First-principles data

We ran MACE-MPA-0 (machine-learned potential) on HfMo3Cr2N6 (P3m1) and found that its volume is 9.9 Å³ per atom.